Computed values

pristine Al(111), ordered monolayer of the phosphonic acid C11H23O3P (R-PO(OH)2 → RPO3H* + ½ H2, R = undec-10-enyl), molecular coverage 3.63 nm⁻², 1 per periodic cell by rev-vdW-DF2 -> count of tail torsion angles in the gauche state 0 per cell, mean number of surface anchoring bonds 2 per molecule, mean bond length between adsorbate O and surface Al 1.94 angstrom
clean MgO(100), ordered monolayer of the carboxylic acid C9H18O2 (R-COOH → RCOO* + H*, R = octyl, H* on a surface anion), molecular coverage 3.79 nm⁻², 1 per periodic cell by rev-vdW-DF2 -> count of tail torsion angles in the gauche state 0 per cell, mean number of surface anchoring bonds 2 per molecule, mean bond length between adsorbate O and surface Mg 2.06 angstrom